First-principles data

- La2Ru3Pt (R-3m): r²SCAN volume 19.1 A^3/atom